crystal; symmetry; case; method; remark; isotropic ²⁹Si hyperfine coupling a [MHz]; axial ²⁹Si hyperfine coupling b (A∥ = a + 2b) [MHz]
diamond cubic elemental silicon; Fd-3m; Tc_{Si}, charge +1, spin 1, about Td symmetry, nucleus: Si with 4 Si at 2.35 to 2.37 Å, 3.89 Å from the atom with the most spin, mean of 12 alike; hybrid DFT (HSE06); "not fully relaxed; the isotropic part lacks core polarization"; -10.1; -1.27
4H-carborundum; -; Ti_{Si}-V_{C}, 4H polytype, charge -1, spin 1/2, on the hexagonal site of C and the quasi-cubic site of Si, about Cs symmetry, nucleus: Si with 4 C at 1.88 to 1.89 Å, 5.18 Å from the atom with the most spin, mean of 2 alike; DD-PBE0 on HSE06 geometries; the isotropic part lacks core polarization; -28.9; -3.18
α-quartz silicon(IV) oxide; P3221; Sn_{Si}-O_{i}, charge +1, spin 1/2, about C1 symmetry, nucleus: Si with 4 O at 1.59 to 1.62 Å, 5.17 Å from the atom with the most spin; r2SCAN on HSE06 geometries; the isotropic part lacks core polarization; 0.53; -0.13
beta-Si3N4; P63/m; Zn on Si's site, charge -1, spin 1/2, about Cs symmetry, nucleus: Si with 4 N at 1.73 to 1.74 Å, 3.34 Å from the atom with the most spin, mean of 2 alike; r2SCAN on HSE06 geometries; the isotropic part lacks core polarization; 3.18; -0.59